[PBEsol] Zr3HfCu2 in P4/mmm: density of states within about 0.2 eV of the Fermi energy = 1.014 states/eV per atom, arithmetic mean of the Voigt and Reuss shear moduli = 37.64 GPa, Hill Young's modulus EH = 102.1 GPa, elastic stiffness c11 = 163.2 GPa, elastic stiffness c12 = 77.45 GPa, elastic stiffness c13 = 110.9 GPa